Simulation summary

Crystal & Space group & Method & Result \\
\hline
orthorhombic CsCaGaTe3 & Cmcm, orthorhombic & r2SCAN+rVV10 & average atomic basin volume of cesium from Bader analysis 40.0 Å³; average atomic basin volume of calcium from Bader analysis 14.5 Å³; average atomic basin volume of gallium from Bader analysis 18.0 Å³; average atomic basin volume of tellurium from Bader analysis 50.1 Å³ \\
TlCdPS4 & P21/m & r2SCAN+rVV10 & average atomic basin volume of thallium from Bader analysis 29.5 Å³; average atomic basin volume of cadmium from Bader analysis 16.8 Å³; average atomic basin volume of phosphorus from Bader analysis 9.8 Å³; average atomic basin volume of sulfur from Bader analysis 26.9 Å³ \\
triclinic TlCdFe2Cl8 & P1, triclinic & r2SCAN+U+rVV10 & average atomic basin volume of thallium from Bader analysis 33.3 Å³; average atomic basin volume of cadmium from Bader analysis 15.9 Å³; average atomic basin volume of iron from Bader analysis 12.4 Å³; average atomic basin volume of chlorine from Bader analysis 30.8 Å³ \\
FeRuIrSi & F-43m & r2SCAN & average atomic basin volume of iron from Bader analysis 9.0 Å³; average atomic basin volume of ruthenium from Bader analysis 15.0 Å³; average atomic basin volume of iridium from Bader analysis 17.8 Å³; average atomic basin volume of silicon from Bader analysis 9.9 Å³ \\
orthorhombic Rh4Ir5 & Immm, orthorhombic & r2SCAN & average atomic basin volume of rhodium from Bader analysis 13.4 Å³; average atomic basin volume of iridium from Bader analysis 14.5 Å³ \\
orthorhombic PaNH2 & Pmmn, orthorhombic & r2SCAN & average atomic basin volume of protactinium from Bader analysis 16.3 Å³; average atomic basin volume of nitrogen from Bader analysis 12.2 Å³; average atomic basin volume of hydrogen from Bader analysis 6.2 Å³ \\
orthorhombic Li5BiS4 & Immm, orthorhombic & r2SCAN & average atomic basin volume of lithium from Bader analysis 3.9 Å³; average atomic basin volume of bismuth from Bader analysis 21.0 Å³; average atomic basin volume of sulfur from Bader analysis 37.7 Å³ \\
tetragonal LiCuU2O2Se2 & P-4m2, tetragonal & r2SCAN & average atomic basin volume of lithium from Bader analysis 3.3 Å³; average atomic basin volume of copper from Bader analysis 15.1 Å³; average atomic basin volume of uranium from Bader analysis 19.9 Å³; average atomic basin volume of oxygen from Bader analysis 12.0 Å³; average atomic basin volume of selenium from Bader analysis 28.2 Å³ \\
PrZr2F11 & Ibam & r2SCAN & average atomic basin volume of praseodymium from Bader analysis 16.4 Å³; average atomic basin volume of zirconium from Bader analysis 9.7 Å³; average atomic basin volume of fluorine from Bader analysis 15.1 Å³ \\
monoclinic LiBa3RhO6 & C2/c, monoclinic & r2SCAN & average atomic basin volume of lithium from Bader analysis 3.6 Å³; average atomic basin volume of barium from Bader analysis 22.9 Å³; average atomic basin volume of rhodium from Bader analysis 10.1 Å³; average atomic basin volume of oxygen from Bader analysis 14.5 Å³ \\
rhombohedral MnSnF6 & R-3, rhombohedral & r2SCAN+U & average atomic basin volume of manganese from Bader analysis 9.9 Å³; average atomic basin volume of tin from Bader analysis 9.3 Å³; average atomic basin volume of fluorine from Bader analysis 15.9 Å³ \\
monoclinic AgCo2GaF8 & C2/m, monoclinic & r2SCAN+U & average atomic basin volume of silver from Bader analysis 18.2 Å³; average atomic basin volume of cobalt from Bader analysis 10.0 Å³; average atomic basin volume of gallium from Bader analysis 6.5 Å³; average atomic basin volume of fluorine from Bader analysis 13.3 Å³ \\
orthorhombic Sr2PaN3 & Fddd, orthorhombic & r2SCAN & average atomic basin volume of strontium from Bader analysis 17.6 Å³; average atomic basin volume of protactinium from Bader analysis 17.2 Å³; average atomic basin volume of nitrogen from Bader analysis 17.1 Å³ \\
orthorhombic La3RuAg & Pnma, orthorhombic & r2SCAN & average atomic basin volume of lanthanum from Bader analysis 27.2 Å³; average atomic basin volume of ruthenium from Bader analysis 30.7 Å³; average atomic basin volume of silver from Bader analysis 36.1 Å³ \\
orthorhombic FeCu6Zn5 & Cmmm, orthorhombic & r2SCAN & average atomic basin volume of iron from Bader analysis 11.8 Å³; average atomic basin volume of copper from Bader analysis 12.7 Å³; average atomic basin volume of zinc from Bader analysis 12.2 Å³ \\
La3Au2Zn2Si4 & Immm & r2SCAN & average atomic basin volume of lanthanum from Bader analysis 22.0 Å³; average atomic basin volume of gold from Bader analysis 26.9 Å³; average atomic basin volume of zinc from Bader analysis 15.7 Å³; average atomic basin volume of silicon from Bader analysis 20.4 Å³ \\
monoclinic LiTlBaBr4 & P2_1/m, monoclinic & r2SCAN+rVV10 & average atomic basin volume of lithium from Bader analysis 3.6 Å³; average atomic basin volume of thallium from Bader analysis 32.6 Å³; average atomic basin volume of barium from Bader analysis 27.5 Å³; average atomic basin volume of bromine from Bader analysis 40.0 Å³ \\
RbSrGaF6 & P312 & r2SCAN & average atomic basin volume of rubidium from Bader analysis 28.0 Å³; average atomic basin volume of strontium from Bader analysis 17.9 Å³; average atomic basin volume of gallium from Bader analysis 6.5 Å³; average atomic basin volume of fluorine from Bader analysis 17.5 Å³ \\
orthorhombic Ba2VN3 & Cmcm, orthorhombic & r2SCAN & average atomic basin volume of barium from Bader analysis 26.1 Å³; average atomic basin volume of vanadium from Bader analysis 8.1 Å³; average atomic basin volume of nitrogen from Bader analysis 18.0 Å³ \\
monoclinic MeCN & P2_1/c, monoclinic & r2SCAN+rVV10 & average atomic basin volume of carbon from Bader analysis 9.7 Å³; average atomic basin volume of hydrogen from Bader analysis 5.7 Å³; average atomic basin volume of nitrogen from Bader analysis 21.1 Å³ \\
monoclinic CsRb2Sn2F7 & C2/m, monoclinic & r2SCAN & average atomic basin volume of cesium from Bader analysis 36.4 Å³; average atomic basin volume of rubidium from Bader analysis 27.9 Å³; average atomic basin volume of tin from Bader analysis 22.3 Å³; average atomic basin volume of fluorine from Bader analysis 17.5 Å³ \\
tetragonal Mn2Rh5SnB2 & P4/mbm, tetragonal & r2SCAN & average atomic basin volume of manganese from Bader analysis 11.4 Å³; average atomic basin volume of rhodium from Bader analysis 16.2 Å³; average atomic basin volume of tin from Bader analysis 14.9 Å³; average atomic basin volume of boron from Bader analysis 6.9 Å³ \\
monoclinic Cu2FeO4 & Pm, monoclinic & r2SCAN+U & average atomic basin volume of copper from Bader analysis 9.1 Å³; average atomic basin volume of iron from Bader analysis 7.3 Å³; average atomic basin volume of oxygen from Bader analysis 11.5 Å³ \\
SrIr2GeAs & I4mm & r2SCAN & average atomic basin volume of strontium from Bader analysis 18.8 Å³; average atomic basin volume of iridium from Bader analysis 21.0 Å³; average atomic basin volume of germanium from Bader analysis 19.1 Å³; average atomic basin volume of arsenic from Bader analysis 20.1 Å³ \\